Computed values

InS, two-dimensional (2D) nanosheet | PBEsol | ionization energy 6.40 eV